Simulation summary

r2SCAN ΔSCF predicts that an Al atom (bonded to 5 O at 1.78 to 2.09 Å; 2.1 Å from the defect's centre; 3.8 Å into the amorphous Al2O3 from the electrode's outer plane) at interstitial H (2.5 Å into the amorphous Al2O3 from the electrode's outer plane) in a stack of amorphous Al2O3 between TiN(001) electrodes with 5.2 more O per nm² (remark: atoms' shifts narrowly missed their lab check; one small model of the interface; the stack has a lower, rebuilt form; the oxide's binding energies are probably too high) has a core-level Al 2p binding energy (from the Fermi level, calibrated to one measured line) of 74.69 eV.
PBEsol ΔSCF on HSE06 geometries predicts that the mean line of the regular Al atoms inside the amorphous Al2O3 in a stack of amorphous Si3N4 with an amorphous Al2O3 overlayer (remark: one small model of the interface) has a core-level Al 2p binding energy (from the valence band maximum of amorphous Si3N4, calibrated to one measured line) of 75.08 eV.
PBEsol ΔSCF on HSE06 geometries predicts that the mean line of the regular Al atoms inside the amorphous Al2O3 in a stack of (001)Ge/Al2O3 structure (remark: one small model of the interface) has a core-level Al 2p binding energy (from the valence band maximum of Ge, calibrated to one measured line) of 74.59 eV.
r2SCAN ΔSCF on HSE06 geometries gives the mean line of the regular Al atoms inside the Al0.25Ga0.75N in a stack of Al2O3-on-Al0.25Ga0.75N heterostructure with (0001) substrate orientation (remark: one small model of the interface; the glass has partly ordered) a core-level Al 2p binding energy (from the valence band maximum of Al0.25Ga0.75N, calibrated to one measured line) of 71.99 eV.